## orthorhombic ordered Si₃.₅Ge₁.₅C₂ (Imm2, No. 44)
DFT (PBEsol) results
ΔEf: 0.1 eV/atom

## monoclinic GaInO₃ (C2/m, No. 12)
HSE06@PBE results
theoretical direct gap Eg,dir: 3.153 eV
lab value: band gap = 3.3 eV (β-Ga2O3 type, approximate)

## MgO (Fm-3m), F substituting for O, 1 in 16
SevenNet-0 (machine-learned potential) results
substitutional energy: 1.6 eV

## monoclinic GeSi₄Sn (P2₁, No. 4), neutral point defect Ge(Si) (next to 2 Ge and 2 Sn), 24-atom cell, from the pure elements
DFT-LDA results
remark: doubtful: it relaxed to a cell whose proportions differ from the given one's by over 8%
defect formation energy: -0.1 eV

## MnP-type NiSi (Pnma, No. 62), (001) facet, 11.3 Å film
DFT-LDA results
vacuum work function: 4.5 eV
lab value: NiSi (Pnma): work function = 4.84 eV

## hexagonal CaMg₄Hf intermetallic (P6̄m2, No. 187), point defect Y(Ca), 16.7% Y
DFT (PBE) results
density of states N(E) averaged over approximately EF ± 0.4 eV: 0.996 states/eV per atom

## ferroelectric orthorhombic HfO₂, neutral point defect V(Hf), 24-atom cell
optB88-vdW results
net spin magnetic moment per cell: 4 Bohr magnetons
highest spin moment of any atom: 0.852 Bohr magnetons

## orthorhombic ordered Ta₀.₅Nb₀.₅W₃Si₃Ge (Fmm2, No. 42)
PET-MAD-S 1.6 (machine-learned potential) results
Hill shear modulus: 54.69 GPa
polycrystalline Young's modulus (Hill): 150.0 GPa
highest Γ-point phonon frequency of the simulation cell: 396.2 cm-1
formation energy referenced to the Pmm2 phases of TaW₃Si₃Ge and NbW₃Si₃Ge: -0.654 meV per atom